{"compound": "InGaZnO₄ (amorphous)", "system": "O atom (bonded to 2 In and 2 Ga; 3.44 Å from the defect) at an O vacancy holding one H (charge -1; as H on metal; the missing O was bonded to 3 In and 1 Zn; nearest metals Zn at 1.7 Å, In at 2.0 Å, In at 2.3 Å, In at 2.3 Å and Zn at 3.0 Å)", "method": "r²SCAN", "remark": "such values missed their lab check; a learned potential made the glass; it may ionize in a larger cell; metals trap two of the electrons, and in HSE06 such forms are almost never as stable as charge +1", "¹⁷O C_Q [MHz]": 2.33, "asymmetry parameter of the nuclear quadrupole interaction": 0.87}